Q: What does PET-MAD-S 1.6 (machine-learned potential) give for Pb substituting for Zr (site 2 of 3) in HfZr5N6 (P-1) (1 in 10)?
A: The substitutional energy is 6.32 eV.

Task: estimate the DFT-r2SCAN result for a P atom occupying a S lattice site (P_S) in tungstenite (WS2) (#194) ((0001)-oriented, in-plane biaxial strain of +2%, 1 of 16 sites doped) (remark: doubtful: it includes the strain energy of another functional's geometry).
Answer: substitutional energy 1.78 eV

Q: What does DFT-r2SCAN give for a Zn atom occupying a Ni lattice site (Zn_Ni) (site 2 of 2) in CoNi4Si10 (#71) (1 of 8 replaced)?
A: The substitutional energy is 3.54 eV.

Q: What does DFT-PBEsol give for a Fe atom occupying a Ga lattice site (Fe_Ga) in GaAl3N4 (#156) (1 of 4 replaced)?
A: The substitutional energy is 2.30 eV.

Q: What does DFT (LDA) give for Se substituting for P (site 1 of 4) in In4GaP4As (Cm) (1 in 12) (remark: doubtful: it includes the strain energy of another functional's geometry)?
A: The substitutional energy is 0.05 eV.

Task: estimate the DFT-PBEsol result for Cd substituting for In in InGaPSb (P3m1) (1 in 9).
Answer: substitutional energy -0.01 eV

Q: What does PET-OMat-S+D3(BJ) (machine-learned potential) give for a Cu atom occupying a Ca lattice site (Cu_Ca) in Li3CaMnN3 (#148) (1 of 4 replaced)?
A: The substitutional energy is 3.56 eV.

Q: What does DFT-PBEsol give for a C atom occupying a N lattice site (C_N) in TiMoN2 (#164) (1 of 18 replaced)?
A: The substitutional energy is 2.07 eV.